{"compound": "dissociative attachment process e + HNiPr₂ → H + (CH₃)₂CHNHC(CH₃)₂⁻ in the gas phase", "system": "parent molecule: diisopropylamine", "method": "r2SCAN-D4//ωB97X-D3(BJ)", "remark": "not checked against measurements", "thermochemical threshold energy at 0 K [eV]": 3.77}